Compound & Symmetry & Case & Method & Remark & Result \\
\hline
Ba6 Ge1 O10 Si1 & I-42m & +1% (110) biaxial strain & DFT-r2SCAN & doubtful & electron effective mass 0.55 electron masses \\
Al1 Ga5 N6 & Cm & +0.8% (001) biaxial strain & DFT-PBEsol & - & longest distance from Al to its first shell of neighbours 1.912 Å; strain normal to the (001) plane -0.606 % \\
Al2 Co3 Ge1 O8 & Imm2 & - & DFT-PBEsol & - & longest distance from Ge to its first shell of neighbours 1.851 Å \\
Hf1 O4 Sn1 & Cmmm & uniaxially strained by -1.5% along [010] & DFT-PBE & - & energy relative to the unstrained cell 3.647 meV/atom; uniaxial stress, positive in tension -5.925 GPa \\